Within DD-r2SCANH, ordered BaSe<sub>0.75</sub>Te<sub>0.25</sub> (I4/mmm) is found to have a calculated bandgap energy of 3.16 eV. Within GGA-PBEsol, the RhPtGe<sub>2</sub>(010) surface (Pmn2<sub>1</sub>) (t<sub>film</sub> = 5.5 Å) is found to have a work function φ of 4.85 eV. A Co substitutional on Cu (site 6 of 6) in Cu<sub>11</sub>Sb<sub>3</sub> (Pm) (on 1 of 22 sublattice sites) was studied in HSE06, where its ΔE<sub>sub</sub> equals 0.06 eV. the Ti<sub>5</sub>Zn<sub>4</sub>Al(101) surface (P4/mmm) (t<sub>film</sub> = 8.3 Å) was studied in GGA-PBEsol, where its work function φ equals 3.85 eV. The (101) surface of Mg2HfZn3 (P4/mmm) (12.0 Å film) was studied in HSE06, where its work function φ equals 3.97 eV. The (001) surface of YPdAl (Pnma) (15.3 Å film) was studied in MS1 (remark: doubtful: it includes the strain energy of another functional's geometry), where its E<sub>surf</sub> equals 1.50 J/m². Ni<sub>5</sub>Ge (Cmmm) was studied in GGA-PBEsol, where its calculated bandgap energy equals 0.00 eV. Within HSE06, Ta2PtNiCu2Al2 (P-4m2) is found to have a mean atomic volume of 14.2 Å³ per atom. TaNbWMo (Cmmm) was studied in PET-MAD-S 1.6 (machine-learned potential), where its mean atomic volume equals 16.9 Å³ per atom. A neutral vanadium vacancy defect (site 2 of 5) in V<sub>11</sub>Fe (C2/m) (24-site supercell) was studied in optB88-vdW, where its average DOS within approximately ±0.4 eV of the Fermi level equals 1.346 states/eV per atom. The (11-20) surface of BeCdSSe (P3m1) (13.3 Å film) was studied in HISS, where its EA equals 3.13 eV. Within GGA-PBEsol, a neutral Te-on-Se antisite in a sheet of Sb<sub>2</sub>SeTe<sub>2</sub> (20-site supercell) (remark: doubtful) is found to have an EA of 4.50 eV. Within r2SCAN+D3(BJ)-ATM, a neutral Al-on-Zn antisite in Ti2ZnAl (P4/mmm) (32-atom cell) is found to have an average DOS within approximately ±0.4 eV of the Fermi level of 0.858 states/eV per atom. A sheet of Mn2CoO6 (P-31m) (1 layer) was studied in r²SCAN, where its largest atomic spin magnetic moment equals 2.894 μ_B. Within rVV10, Sn<sub>2</sub>Te (P2<sub>1</sub>/m) is found to have an a of 4.811 Å, a lattice constant b of 4.503 Å, a lattice parameter c of 10.76 Å, a calculated density of 5.333 g cm⁻³, a mean NN distance of 2.873 Å and an average distance between Sn and its 4 nearest neighbours of 2.890 Å. the In<sub>8</sub>Sn<sub>3</sub>(100) surface (C2/m) (t<sub>film</sub> = 5.1 Å) was studied in GGA-PBEsol, where its average DOS within approximately ±0.2 eV of the Fermi level equals 0.546 states/eV per atom.